Simulation summary

Within HSE06-D3(BJ)//r²SCAN+rVV10, a neutral Al atom on Si's site in H-terminated Si(001)-(2×1) slab with both in-plane lattice constants changed by −3.0% (in-plane supercell area of 2.22 nm²) (remark: r2SCAN+rVV10 missed its lab check; its electronic state is in doubt) is found to have a segregation energy from the ninth atomic layer to the top atomic layer (negative if favourable) of -0.30 eV, a surface segregation energy from the 9th to the 3rd atomic layer (between dimer rows), negative if favored of -0.27 eV, a segregation energy, ninth to third atomic layer beneath a dimer row, negative values favorable of 0.12 eV, a segregation energy from the ninth atomic layer to the fourth atomic layer (between the dimer rows), negative if favorable of -0.14 eV, a surface segregation energy from the 9th to the 4th atomic layer (below a dimer row), negative if favored of 0.19 eV and an energy to move the atom from the ninth to the sixth atomic layer, negative if favourable of 0.01 eV.
A neutral Ga atom on Si's site in H-terminated Si(001)-(2×1) (in-plane supercell area of 2.36 nm²) was studied in RPBE//r²SCAN+rVV10 (remark: r2SCAN+rVV10 missed its lab check; a state is metallic, and so sensitive to the k-mesh), where its segregation energy from the ninth atomic layer to the top atomic layer (negative if favourable) equals 0.03 eV, its energy to move the atom from the ninth to the second atomic layer, negative if favourable equals 0.03 eV, its surface segregation energy from the 9th to the 3rd atomic layer (between dimer rows), negative if favored equals -0.19 eV, its segregation energy, ninth to third atomic layer beneath a dimer row, negative values favorable equals 0.18 eV, its segregation energy from the ninth atomic layer to the fourth atomic layer (between the dimer rows), negative if favorable equals -0.09 eV and its surface segregation energy from the 9th to the 4th atomic layer (below a dimer row), negative if favored equals 0.16 eV.
A neutral Bi atom on Si's site in biaxially strained (+1.5%) clean Si(001)-(2×1) (A = 2.44 nm² per surface cell) was studied in RPBE//r²SCAN+rVV10 (remark: r2SCAN+rVV10 missed its lab check; the reference's carrier lies at the surface, so it depends on that one's depth), where its energy of the atom in the outermost layer relative to the ninth layer equals -2.07 eV, its E_seg, 9th → 2nd layer (negative if favorable) equals -0.66 eV, its segregation energy to the 3rd atomic layer from the 9th, between the dimer rows (negative = energetically favored) equals -0.51 eV, its third-layer segregation energy under a dimer row, referenced to the ninth layer, negative if favourable equals -0.17 eV, its segregation energy from the ninth to the fourth atomic layer (between the dimer rows), negative if favourable equals -0.41 eV and its segregation energy to the 4th atomic layer from the 9th, under a dimer row (negative = energetically favored) equals -0.27 eV.
Within rev-vdW-DF2//r²SCAN+rVV10, a neutral Bi atom on Ge's site in clean Ge(001)-2×1 (1.28 nm² cell) (remark: r2SCAN+rVV10 missed its lab check; includes a rearrangement of the surface) is found to have an energy of the atom in the outermost layer relative to the ninth layer of -1.67 eV.
Within rev-vdW-DF2//r²SCAN+rVV10, a neutral Te atom on Ge's site in clean Ge(001)-2×1 (1.28 nm² cell) (remark: r2SCAN+rVV10 missed its lab check; includes a rearrangement of the surface; may include the trapping of the dopant's carrier) is found to have an energy of the atom in the outermost layer relative to the ninth layer of -2.79 eV.